{"compound": "hexagonal VN", "space_group": "P-6m2, no. 187", "system": "Bi solute, element-rich limits at μi = μi(pure element) or where a vacancy formation energy reaches zero, other compounds neglected", "method": "optB86b-vdW on r²SCAN geometries", "remark": "the same calculation in r2SCAN missed its lab check; this route is in doubt", "equilibrium activation energy for diffusion by the V vacancy mechanism, relative to its most stable site (V-rich limit) [eV]": 6.64, "activation energy for N-vacancy-mediated diffusion at equilibrium under V-rich conditions, referenced to the most stable site [eV]": 6.20, "activation energy for V-vacancy-mediated diffusion at equilibrium under N-rich conditions, referenced to the most stable site [eV]": 3.90, "equilibrium activation energy for diffusion by the N vacancy mechanism, relative to its most stable site (N-rich limit) [eV]": 14.40}
{"compound": "V2N", "space_group": "P-31m", "system": "dissolved Y, rich limits set by the pure elements or spontaneous vacancies, ignoring other compounds", "method": "RPBE on r²SCAN geometries", "remark": "the same calculation in r2SCAN missed its lab check", "equilibrium activation energy for diffusion by the V vacancy mechanism, relative to its most stable site (V-rich limit) [eV]": 4.54, "activation energy for V-vacancy-mediated diffusion at equilibrium under N-rich conditions, referenced to the most stable site [eV]": 3.26}